According to RPBE ΔSCF on r2SCAN+rVV10 geometries, a B atom (in BCl2; bonded to 2 Cl, and to 3 Ta of the surface) of the adsorbed product of the step BCl3 → BCl2* + Cl* on pristine tantalum (110) substrate (areal coverage of 0.81 per square nanometer) (remark: not checked against measurements; the product may have lower forms) has an E$_B$(B 1s) + Φ(adsorbate-free surface) − E$_B$(B 1s of B bonded to 3 Cl in gas-phase BCl$_3$) of -5.46 eV.

At the PBEsol ΔSCF on r2SCAN+rVV10 geometries level, a B atom (in C4H10BO2; bonded to 2 O, and to O of the surface) of the adsorbed product of the step O-H* + B(OEt)3 → O-B(OEt)2* + EtOH on α-cristobalite SiO$_2$(101) surface with 4.9 single silanol groups per nm² (areal coverage of 0.61 per square nanometer) (remark: not checked against measurements; the product may have lower forms) shows a core-level B 1s binding-energy shift (relative to B bonded to 3 O in gaseous B(OEt)3) of 0.60 eV.

At the r2SCAN ΔSCF level, C on N's site next to S on N's site in BN in F-43m (charge 0, atom: B with 1 C at 1.54 Å, 2 N at 1.55 Å and 1 S at 1.78 Å, 1.5 Å from the defect) (remark: such values missed their lab check, which had only other elements) shows a ΔE$_B$(B 1s) relative to the perfect crystal of -1.39 eV, an initial-state contribution to the B 1s core-level shift relative to the perfect crystal of -1.13 eV and a final-state relaxation contribution to the B 1s BE shift from the perfect-lattice value of -0.26 eV.

At the PBEsol ΔSCF on r2SCAN+rVV10 geometries level, a B atom (in BClHO; bonded to O and Cl, and to O of the surface) of the adsorbed product of the step O-BCl2* + H2O → O-BCl(OH)* + HCl (earlier: BCl3 binds at O-H and loses Cl as HCl) on amorphous InGaZnO4 with 6.9 OH per nm² (coverage 0.86 per nm²) (remark: not checked against measurements; one small patch, and a learned potential made the glass; the surface is metastable, as it has a lower form; the product may have lower forms) shows a B 1s BE shift from B with 3 bonded Cl neighbors in BCl$_3$ vapor of -3.22 eV.

At the HSE06 ΔSCF on r2SCAN+rVV10 geometries level, a B atom (bonded to 3 Cl, and to O of the surface) of intact adsorbed BCl3 on hydroxylated MgO(111), with 13.1 bridging OH per nm² (coverage 1.09 per nm²) (remark: not checked against measurements; a bond of the surface opens) shows a B 1s BE shift from B with 3 bonded Cl neighbors in BCl$_3$ vapor of -4.69 eV.

At the HSE06 ΔSCF on r2SCAN geometries level, a B$_\text{C}$-Si$_\text{C}$ pair in 4H-silicon carbide in P6$_3$mc (4H polytype, charge -1, on the C site with 4 Si at 1.89 Å, atom: B with 4 Si at 1.89 to 1.91 Å, part of the defect) (remark: such values missed their lab check, which had only other elements) shows a B 1s binding energy minus that of boron substituting for silicon in charge state -1 of -3.96 eV.

According to PBEsol ΔSCF on r2SCAN+rVV10 geometries, a B atom (bonded to 4 H, and to 3 Ru of the surface) of intact adsorbed BH3 on (0001) surface of ruthenium with every fcc hollow occupied by one hydrogen atom (areal coverage of 0.99 per square nanometer) (remark: not checked against measurements; a bond of the surface opens) has an E$_B$(B 1s) + Φ(adsorbate-free surface) − E$_B$(B 1s of B bonded to 3 H in gas-phase BH$_3$) of -3.76 eV.